Simulation summary

Q: What does r2SCAN give for Ni2Pd3Cu3 in Immm?
A: The number of 3d electrons per nickel atom in filled states is 8.8, the normalized first moment of the occupied Ni 3d projected density of states about E$_{F}$ is -1.92 eV, the number of 4d electrons per palladium atom in filled states is 9.4, the normalized first moment of the occupied Pd 4d projected density of states about E$_{F}$ is -2.99 eV, the number of 3d electrons per copper atom in filled states is 9.8 and the normalized first moment of the occupied Cu 3d projected density of states about E$_{F}$ is -2.44 eV.

Q: What does r2SCAN give for tetragonal Sc$_{4}$MgAg$_{5}$ in No. 123?
A: The free-carrier plasma energy without interband screening is 4.73 eV, the minimum unscreened ħω_p over polarizations is 4.51 eV, the lowest volume plasmon energy E$_{p}$ is 11.02 eV, the Q$_{LSP}$ (−ε′/ε″) at 633 nm is 0.30, the solar energy absorption of an opaque layer is 39 % and the luminous transmittance T$_{lum}$ for a 10 nm thin film is 42 %.

Q: What does r2SCAN give for rhombohedral Ca$_{3}$Pt$_{7}$B$_{2}$ in No. 166?
A: The unscreened plasma frequency is 3.05 eV, the root-mean-square Fermi velocity is 5.58 ×10⁵ m/s, the ρλ is 31.8 ×10⁻¹⁶ Ω m², the lowest plasma frequency ω$_{p}$ is 2.60 eV, the Drude plasma energy (maximum over directions) is 3.80 eV and the ρ$_{0λ}$ along the best axis is 22.4 ×10⁻¹⁶ Ω m².

Q: What does r2SCAN+rVV10 give for rhombohedral YbOCl (ytterbium oxychloride) in No. 166?
A: The calculated band-gap energy is 0.60 eV.

Q: What does r2SCAN give for Ta8Au in I4/mmm?
A: The elastic modulus c$_{11}$ is 297 GPa, the elastic modulus c$_{12}$ is 166 GPa, the elastic modulus c$_{13}$ is 167 GPa, the elastic modulus c$_{33}$ is 281 GPa, the elastic modulus c$_{44}$ is 86.8 GPa and the elastic modulus c$_{66}$ is 91.2 GPa.

Task: estimate the r2SCAN result for orthorhombic Ta$_{2}$Pd$_{3}$S$_{8}$ in No. 55.
Answer: bulk modulus K 28 GPa

Q: What does r2SCAN give for tetragonal Ta$_{2}$Ru$_{5}$B$_{2}$P in No. 127?
A: The reflectivity for light of wavelength 450 nm is 52 %, the reflectivity for light of wavelength 550 nm is 52 %, the reflectivity for light of wavelength 633 nm is 52 % and the reflectivity for light of wavelength 650 nm is 52 %.

Task: estimate the r2SCAN result for NbV3Ru6 in P21/m.
Answer: ΔE$_{f}$ -0.28 eV atom⁻¹

Task: estimate the r2SCAN result for tetragonal Ca$_{2}$Rh$_{5}$SnSi$_{2}$ in No. 127.
Answer: ΔE$_{f}$ -0.86 eV atom⁻¹

Q: What does HSE06 give for La2NI2F in Ibam?
A: The calculated direct gap E$_{g}$^dir is 3.67 eV, the calculated electronic band gap E$_{g}$ with SOC included is 3.48 eV and the calculated minimum direct band gap with spin-orbit coupling is 3.48 eV.

Q: What does r2SCAN+rVV10 give for NbRhTe2 in P21/c?
A: The number of 5p electrons per tellurium atom in filled states is 4.1 and the normalized first moment of the occupied Te 5p projected density of states about E$_{F}$ is -3.38 eV.

Q: What does r2SCAN give for the 193Ir Mössbauer spectrum of orthorhombic Zr$_{2}$Ir in No. 62?
A: The Ir isomer shift relative to Ir metal is 2.44 mm/s.

Q: What does r2SCAN+U give for monoclinic Na$_{2}$NiMnO$_{4}$ in No. 10?
A: The Mn quadrupolar coupling constant C$_{Q}$ (absolute value) is 48.5 MHz and the highest Mn NQR frequency is 14.2 MHz.

Q: What does r2SCAN+rVV10 give for PdBiSb in Pmn21?
A: The Bi quadrupolar coupling constant C$_{Q}$ (absolute value) is 156 MHz, the highest Bi NQR frequency is 25.8 MHz, the principal EFG component V$_{zz}$ at the Sb site is 7.19 ×10²¹ V/m², the Sb quadrupolar asymmetry parameter η$_{Q}$ is 0.40, the Sb quadrupolar coupling constant C$_{Q}$ (absolute value) is 94.4 MHz and the highest Sb NQR frequency is 27.5 MHz.

Q: What does r2SCAN give for TiTaW2 in F-43m?
A: The reflectivity for light of wavelength 450 nm is 49 %, the reflectivity for light of wavelength 550 nm is 52 %, the reflectivity for light of wavelength 633 nm is 50 % and the reflectivity for light of wavelength 650 nm is 49 %.

Q: What does r2SCAN+rVV10 give for orthorhombic benzene (C$_{6}$H$_{6}$)?
A: The average net Bader charge per C atom is -0.05 e and the average net Bader charge per H atom is 0.05 e.